First-principles data

We ran PBE on orthorhombic Hf2SnSiO8 (space group Immm, orthorhombic) and found that its orientationally averaged effective hole mass (harmonic average) is 2.060 m₀ and its E − E(Cmm2 ordering) is -5.551 meV/atom.